Calculated properties

Within BLYP, substitutional Si on the O site (Si_O) (6-fold site) in orthorhombic perovskite KNbO₃ (1-in-18 replacement) (remark: doubtful: differences from other cells or methods may come from unequal k-meshes, smearings or other settings) is found to have a maximum atom-resolved spin moment of 1.096 μB.
Within SOGGA, the (110) surface plane of Y₂NiF₈ (C2/m) (11.0 Å thick film) is found to have a maximum atom-resolved spin moment of 1.690 μB.
The (010) surface plane of NbCo₆Al₅ (Cmmm) (6.1 Å thick film) was studied in HSE06 hybrid DFT (remark: doubtful), where its maximum atom-resolved spin moment equals 1.472 μB.
The (001) surface plane of scheelite DyVO₄ (5.6 Å thick film) was studied in HSE06 hybrid DFT, where its maximum atom-resolved spin moment equals 4.908 μB.
The (112̄0) surface plane of KIrF₆ (R3̄m) (11.4 Å thick film) was studied in HISS, where its maximum atom-resolved spin moment equals 1.177 μB.
Within r2SCAN meta-GGA, AgMnZrS₄ (Imma) (remark: not the ground state) is found to have a maximum atom-resolved spin moment of 3.945 μB.
Ca2NiO4 (Fd-3m) was studied in N12, where its maximum atom-resolved spin moment equals 1.837 μB.
Within r²SCAN+D3(BJ)-ATM, Al₂₆TeP₂₇ (F4̄3m) (remark: doubtful) is found to have a maximum atom-resolved spin moment of 0.046 μB.
The (100) surface plane of Mn₂ZrWO₈ (Cmmm) (9.7 Å thick film) was studied in optB88-vdW (remark: not the ground state), where its maximum atom-resolved spin moment equals 4.289 μB.
The (110) surface of Y2V2O7 (C2/m) (5.3 Å film) was studied in r²SCAN+D3(BJ), where its maximum atom-resolved spin moment equals 0.803 μB.
Within r²SCAN+rVV10, the (001) surface of K2NiF4 (I4/mmm) (6.5 Å film) (remark: not the ground state) is found to have a maximum atom-resolved spin moment of 1.722 μB.
Within r²SCAN+SOC, CsTiTe₂ (C2/c) is found to have a maximum atom-resolved spin moment of 0.921 μB and a largest absolute orbital contribution to an atom's magnetic moment of 0.007 μB.
The (110) surface of Fe4Pd4Ni (I4/mmm) (11.4 Å film) was studied in HSEsol, where its maximum atom-resolved spin moment equals 3.536 μB.
The (010) surface of AgTl2CrCl6 (C2/m) (6.9 Å film) was studied in HSE06 hybrid DFT, where its maximum atom-resolved spin moment equals 2.832 μB.
Within HSE06 hybrid DFT, the (110) surface plane of CoCu₃Al (I4mm) (5.6 Å thick film) (remark: doubtful: the result may owe much to the strain of another method's geometry) is found to have a maximum atom-resolved spin moment of 2.284 μB.
Ba₄Ir₂O₉ (P3̄m1) was studied in HSE06 hybrid DFT, where its maximum atom-resolved spin moment equals 1.174 μB.
The (010) surface plane of MoInO₄ (Cmmm) (6.8 Å thick film) was studied in r2SCAN meta-GGA, where its maximum atom-resolved spin moment equals 0.677 μB.
Within HSE06 hybrid DFT, the (112̄0) surface plane of LaNiO₆I (P312) (5.2 Å thick film) is found to have a maximum atom-resolved spin moment of 0.877 μB.
The (112̄0) surface plane of SrRh₂O₆ (P3̄1m) (7.8 Å thick film) was studied in HSE06 hybrid DFT (remark: doubtful: the cells may be in different spin or electronic states, so their differences needn't come from the stated change), where its maximum atom-resolved spin moment equals 0.533 μB.
TlMnAlF₆ (P312) was studied in PBEsol+U, where its maximum atom-resolved spin moment equals 4.692 μB.
Y₂VO₅ (C2/c) was studied in AM05, where its maximum atom-resolved spin moment equals 0.871 μB.
Within DFT (PBEsol), the (112̄0) surface plane of BaVF₆ (R3̄m) (3.7 Å thick film) is found to have a maximum atom-resolved spin moment of 0.810 μB.
A neutral Al vacancy defect (Vac_Al) (site 1 of 2) in AlGaN₂ (P3m1) (simulation box of 32 atoms) was studied in r2SCAN meta-GGA, where its maximum atom-resolved spin moment equals 0.542 μB.
Within DFT (PBEsol), CaCr₂O₆ (C2/m) is found to have a maximum atom-resolved spin moment of 0.729 μB.